Crystal; Symmetry; Case; Method; Remark; Result
Si-I; -; O-N pair (O(i)–N(i)), charge -1, Cs symmetry, local vibrational mode: the 2nd highest of 5; PBEsol at r²SCAN's lattice; -; harmonic vibrational frequency (64-site supercell, single k-point) 948 cm^-1
a-SiO2 functionalized with OH at 4.1 groups/nm²; -; intact adsorbed SiMe3(NEt2), adsorbed at a surface density of 0.69 × 10¹⁴ per cm²; r²SCAN on r²SCAN+rVV10 geometries; "one small patch, and a learned potential made the glass; the surface is metastable, as it has a lower form; at best metastable, as a reacted form is lower"; adsorption-induced vacuum level shift ΔE_vac (relative to the surface without adsorbate) -0.64 eV
B + Ar system (two neutral atoms in free space); -; most stable electronic state found, E = 0 for the dissociated atoms; scalar-relativistic ωB97M-V; not checked against measurements; "interatomic potential at 0.3 Å 965.7 eV; interatomic potential at 0.35 Å 672.5 eV; interatomic potential at 0.4 Å 483.2 eV; interatomic potential at 0.45 Å 358.5 eV; interatomic potential at 0.5 Å 274.6 eV; interatomic potential at 0.6 Å 173.7 eV"
gas-phase reaction Sc2Cl6 → 2 ScCl3; -; -; ωB97M-V//PBE0-D3(BJ); not checked against measurements; Δ_dissH(298 K) 196.9 kJ/mol
a-InGaZnO (In:Ga:Zn = 4:1:1); -; "H atom (neighbours Zn at 1.76 Å (which has 4 O), In at 2.07 Å (5 O), In at 2.07 Å (5 O); nearest O at 2.58 and 2.72 Å) at an O vacancy holding one H (charge -1; as H on metal; the missing O was bonded to 3 In and 1 Zn; nearest metals Zn at 1.6 Å, In at 2.1 Å, In at 2.2 Å, In at 3.6 Å and In at 3.7 Å)"; LAK on r²SCAN geometries; "such values missed their lab check, which had only other elements; a learned potential made the glass; it may ionize in a larger cell; metals trap two of the electrons, and in HSE06 such forms are almost never as stable as charge +1; includes a lasting rearrangement of the glass"; "²H NMR quadrupolar coupling parameter C_Q -0.029 MHz; quadrupolar asymmetry parameter ηQ 0.63"
wurtzite AlN; P63mc; substitutional H on the N site (HN), defect charge -1, 1 unpaired spin, H shifted off its lattice site, akin to an interstitial-vacancy complex; DFT-HSE06; "from a small supercell, whose images affect the defect strongly; rough, as a distortion around the defect is nearly unstable"; "smallest eigenvalue of the on-site force-constant matrix of H 3.4 eV/Å²; intermediate principal value of the onsite force-constant tensor Φii of the hydrogen atom 4.2 eV/Å²; maximum principal value of the onsite force-constant tensor Φii of the hydrogen atom 8.5 eV/Å²"
HfO2:Y,Ce (P21/c monoclinic), Y on 12.5% and Ce on 6.25% of cation sites, compensating vacancies on 3.12% of O sites; -; cell and ions relaxed to zero stress, single Hf26Y4Ce2O62 SQS cell; DFT-r2SCAN; "not checked against measurements; the polar phase is strongly distorted"; ΔE vs. Pca2_1 -10.8 meV per formula unit
the gas-phase dissociation CH2=CF⁻ → CF + CH2⁻; -; parent molecule: 1-fluorovinyl radical; ωB97M-V//ωB97X-D3(BJ); not checked against measurements; energy change on dissociation at 0 K 6.25 eV
SiN(ads) on Mo(110); -; -; r²SCAN+rVV10//rev-vdW-DF2; the same calculation in rev-vdW-DF2 missed its lab check; E_form (ref. NH3(g), SiH4(g), H2(g)) -1.61 eV
bilayer of α-In2Se3-type Ga2S3 (fourfold side up) on α-In2Se3-type Ga2S3 (fourfold side down) sliding from AbBcA BcAaB to AbBcA CaBbC stacking; -; sites labeled bottom to top, uppercase for anions and lowercase for cations; DFT (LDA); not checked against measurements; "a (constrained to the monolayer lattice constant aML) 3.554 Å; peak interlayer shear stress (out of AbBcA BcAaB stacking) 415 MPa"
dissociation of adsorbed cyclo[CH2CH2CHCHCH2CHCHCH] into cyclo[CCH2CH2CHCHCH2CHCH]* and H* on Rh(211); -; -; optB88-vdW//rev-vdW-DF2; not checked against measurements; ΔEr (each adsorbed species calculated separately) -0.14 eV
Al2O3 on SiO2 (both amorphous); -; "Si atom (bonded to 4 O at 1.58 to 1.81 Å; 2.8 Å from the defect's centre; 0.4 Å into the amorphous SiO2 from the interface) at an O vacancy (charge +2; 1.7 Å into the amorphous SiO2 from the interface) in a stack"; r²SCAN ΔSCF on HSE06 geometries; "atoms' shifts narrowly missed their lab check; one small model of the interface; atoms move off their sites; not converged with the cell's size; the frozen core made Si's shifts 12% too large in test molecules"; XPS binding-energy shift of Si 2p from the same atom's defect-free value 1.49 eV
the gas-phase reaction Ti(nPr)(OMe)3 → TiH(OMe)3 + propene; -; -; r²SCAN-D4//PBE0-D3(BJ); not checked against measurements; Δ‡H at 298 K (one step) 134.7 kJ/mol
amorphous TiO2 with 4.1 OH per 100 Å² of surface; -; reaction Hf(NO3)4 → Hf(NO3)3* + NO3*, supercell area 1.46 nm², p_gas = 10 Pa; transition-state theory on rev-vdW-DF2//r²SCAN+rVV10; "this method missed its lab check on sticking probabilities; a lower path may exist; one patch of a glass that a learned potential made"; log10 of the forward rate constant from the adsorbed state (s⁻¹) at 250 °C 5.7
P + Mn system (two neutral atoms in free space); -; most stable electronic state found, E = 0 for the dissociated atoms; scalar-relativistic LDA; not checked against measurements; "interatomic potential at 0.2 Å 7212.7 eV; interatomic potential at 0.25 Å 4613.4 eV; interatomic potential at 0.3 Å 3025.4 eV; interatomic potential at 0.35 Å 2047.2 eV; interatomic potential at 0.4 Å 1436.2 eV; interatomic potential at 0.45 Å 1036.7 eV"
amorphous Si3N4 with 4.3 NH2 and 4.3 NH per nm²; -; "reaction [C2H3O2]* + Mo(MeCp)(CO)2(NO) → [C2H3O2]Mo(MeCp)(CO)(NO)* + CO (Mo(MeCp)(CO)2(NO) = dicarbonyl(methylcyclopentadienyl)(nitrosyl)molybdenum) at a full inhibitor layer of acetic acid (bound by AcOH + NH2* → C2H3O2* + NH3; 4.3 per nm²), less one molecule per cell,, 1.16 nm² cell, gas at 10 Pa"; transition-state theory on ωB97M-V//r²SCAN+rVV10; "not checked against measurements; its edge-sharing tetrahedra may be unusually reactive; one patch of a glass that a learned potential made; the slab has a lower form; with estimated vibrations"; "log10 of the site-normalized net reaction rate in s⁻¹ at 150 °C, with competing channels neglected -9.3; log10 of the site-normalized net reaction rate in s⁻¹ at 250 °C, with competing channels neglected -7.7; log10 of the site-normalized net reaction rate in s⁻¹ at 350 °C, with competing channels neglected -6.6"
a free-standing (100) film of 6 cation layers cut from polar orthorhombic (Pca21) HfO2; -; polar axis c, 1×2 cell, bare, doped with 2 Y for Hf and 1 O vacancy per 51 Å² cell, dopants in the outermost cation layer; r²SCAN on r²SCAN+rVV10 geometries; "the same calculation in r2SCAN+rVV10 missed its lab check; the doped film is only metastable; the doped film is only metastable with the dopants in the middle"; segregation energy relative to the middle of the film (negative = favorable) -0.588 eV per Y
bond cleavage in MoONCl2* yielding MoONCl* and Cl* on the Mo/N-terminated (001) facet of β-phase Mo2N; -; -; r²SCAN+rVV10//rev-vdW-DF2; the same calculation in rev-vdW-DF2 missed its lab check; reaction barrier measured from the adsorbed reactant 0.14 eV
monoclinic HfO2; -; vacancy-Al pair (VO–AlHf), charge 0, spin 1/2, on the O site with 3 Hf at a mean 2.08 Å, about C1 symmetry, nucleus: Hf with 6 O at 2.03 to 2.25 Å, 3.41 Å from the atom with the most spin; DFT-HSE06; -; "site spin magnetisation (Voronoi-cell integration) 0.236 electrons; s-orbital spin population in the atom's PAW sphere 0.004 electrons; integrated p spin density inside the atomic PAW sphere 0.006 electrons; atomic d spin population ρd (PAW sphere) 0.105 electrons"
bare Ru(0001); -; "reaction MoCl5 → MoCl4* + Cl* at a full inhibitor layer of 3-hexyne (bound by hexyne → C6H9* + ½ H2; 3.2 per nm²), less one molecule per cell,, 1.57 nm² cell, gas at 10 Pa"; transition-state theory on r²SCAN+rVV10; "not checked against measurements; an unconfirmed saddle; with estimated vibrations"; "log10 of the site-normalized net reaction rate in s⁻¹ at 250 °C, with competing channels neglected 4.1; log10 of the site-normalized net reaction rate in s⁻¹ at 400 °C, with competing channels neglected 4.1; log10 of the site-normalized net reaction rate in s⁻¹ at 550 °C, with competing channels neglected 4.0"
eighth transition state in the aqueous cleavage of the Si-N bond of Si(OSiH3)(NH2)2-NHSiH3 (a cluster model of silicon oxynitride) by water (helped by H3PO4); -; "3 further explicit waters, etchant at 1 mol/L, associative path; at this point: Si-N breaks"; ωB97M-V/SMD//B3LYP-D4; -; "Si-N WBO (bond to leaving group) 0.19; IAO partial charge of the central Si 1.82 e; leaving-nitrogen IAO charge -0.98 e"
P + I system (two neutral atoms in free space); -; lowest-energy state found, separate α and β spatial orbitals; scalar-relativistic r²SCAN; -; "Nα − Nβ at R = 0.6 Å 2; Nα − Nβ at R = 0.7 Å 2; Nα − Nβ at R = 0.8 Å 2; Nα − Nβ at R = 0.9 Å 2; Nα − Nβ at R = 1 Å 2; Nα − Nβ at R = 1.1 Å 2"
CH3CCHC(CH2)O* → CH3CCHCCH2* + O* on Al/Co-terminated CoAl(110); -; -; r²SCAN+rVV10//rev-vdW-DF2; "the same calculation in rev-vdW-DF2 missed its lab check; the slab's lower magnetic state isn't used"; reaction barrier measured from the adsorbed reactant 0.66 eV
WS2 monolayer supported on a polar α-In2Se3-like Ga2S3 monolayer; -; 2×2 on √3×√3 cells, rotated by 30°, the polar layer strained to fit; r²SCAN+rVV10; not checked against measurements; "biaxial strain of the α-In2Se3-type Ga2S3 layer 1.99 %; magnitude of the electrostatic potential step across a lone α-In2Se3-type Ga2S3 layer on this lattice 1.535 V; in-plane biaxial strain of the WS2 layer 0.00 %"